[MACE-MPA-0 (machine-learned potential)] K4Ba4AsP3 [P-43m]: energy of mixing from KBaP and KBaAs in the F-43m structure = 1.225 meV/atom